In the lab, CoFe (phase not stated) shows a density of 8.3 g/cm³ (Permendur, nominal 50% Co). With DFT (PBEsol), we obtain for CoFe (P-6m2, #187) an a of 2.422 Å, a lattice constant c of 3.867 Å, a ρ_calc of 9.702 g/cm³, an average nearest-neighbor distance of 2.386 Å and a min. internuclear distance of 2.386 Å.
As measured, bulk PbSe (rocksalt, Fm-3m) has a smallest direct gap of 0.29 eV (300 K). With PW91, we obtain for a (001)-oriented rock-salt PbSe surface (Fm-3m, #225) (9.2 Å thick) a calculated minimum direct band gap of 0.780 eV.
With DFT (PBEsol), we obtain for a (11-20)-oriented ordered Mg0.2Zn0.8S0.2Se0.8 surface (R3m, #160) (6.0 Å thick) an average nearest-neighbor distance of 2.371 Å, a vertical distance between the film's topmost and bottommost nuclei of 4.518 Å and a min. internuclear distance of 2.250 Å.
With MACE-MPA-0 (machine-learned potential), we obtain for ordered NbS0.75SeTe0.25 (Cm, #8) (remark: doubtful: it includes the strain energy of another functional's geometry) a formation enthalpy of -0.87 eV atom⁻¹.